DFT results

SrCuF4 (I4/mcm), S substituting for F, 1 in 16
functional: r2SCAN
unit-cell parameter a: 5.725 angstrom
c: 10.63 angstrom
mean dopant–nearest-neighbour distance: 2.157 angstrom
volume change per atom: 2.498 %

W2Ru3Ir3 (Pm), Pd substituting for Ir (site 3 of 3), 1 in 12
functional: r2SCAN
unit-cell parameter a: 5.463 angstrom
b-axis lattice constant: 4.371 angstrom
c: 5.481 angstrom
average bond length at the dopant site (12 nearest neighbors): 2.733 angstrom
volume change per atom: 0.078 %

anti-ReO3 copper nitride, Co incorporated on the Cu sublattice, 1 in 24
functional: r2SCAN
unit-cell parameter a: 3.787 angstrom
average bond length at the dopant site (2 nearest neighbors): 1.872 angstrom
volume change per atom: -0.143 %

La3Co7Ga2 (C2/m), Si incorporated on the Ga sublattice, 1 in 6
functional: PBEsol
unit-cell parameter a: 9.019 angstrom
b-axis lattice constant: 5.207 angstrom
c: 8.233 angstrom
average bond length at the dopant site (6 nearest neighbors): 2.337 angstrom
volume change per atom: -0.283 %

Ba2CuO3 (Immm), H incorporated on the O sublattice (next to 2 Cu), 1 in 15
functional: r2SCAN
unit-cell parameter a: 3.790 angstrom
b-axis lattice constant: 4.164 angstrom
c: 12.98 angstrom
average bond length at the dopant site (2 nearest neighbors): 2.022 angstrom
volume change per atom: 0.300 %

Sc4Rh7Ge6 (Im-3m), Si incorporated on the Ge sublattice, 1 in 12
functional: r2SCAN
unit-cell parameter a: 8.113 angstrom
average bond length at the dopant site (5 nearest neighbors): 2.465 angstrom
volume change per atom: -0.358 %

La2TiRh4Si3 (C222), Zn incorporated on the Si sublattice (4-fold site), 1 in 9
functional: r2SCAN
unit-cell parameter a: 5.842 angstrom
b-axis lattice constant: 5.844 angstrom
c: 10.54 angstrom
average bond length at the dopant site (4 nearest neighbors): 2.629 angstrom
volume change per atom: 0.490 %

Co3AgCu3 (Cm)
functional: PBEsol
unit-cell parameter a: 4.437 angstrom
b-axis lattice constant: 2.562 angstrom
c: 14.67 angstrom
mass per unit volume: 9.516 g/cm3
average nearest-neighbor distance: 2.486 angstrom
average distance from Ag to its 12 nearest neighbors: 2.652 angstrom